Simulation summary

Zr3TaSi4C8 (space group P1, #1) | PBEsol | ΔE_f -0.05 eV atom⁻¹
CaPt6B2 (space group P6/mmm) | PET-OMAD-S (machine-learned potential) | lowest zone-center optical phonon frequency (negative if imaginary) 80.30 cm^-1
ZnSc2GeN4 (space group I-42m, #121) | N12 | elastic-constant Debye temperature T_D 489.8 K
SrCu3Al2 (space group P6/mmm) | r²SCAN+SOC | mean atomic volume 17.1 A^3/atom
HfZr2VN4 (space group Cm, #8), +1.5% [100] uniaxial strain | PET-OMat-S (machine-learned potential) | mean atomic volume 11.3 A^3/atom
ordered Zr6Al0.5Ga0.5O (space group R-3, #148) | r2SCAN | mean atomic volume 19.7 A^3/atom
AlSb (space group F-43m) | PBEsol | hole effective mass m_h* harmonically averaged over directions 0.176 m₀; vs experiment: hole mass = 0.4 m_e (mean value)
Pt2Te3 (space group R-3m, #166) | vdW-DF | near-Fermi-level density of states (DOS, window half-width ≈ 0.2 eV) 0.281 states/eV per atom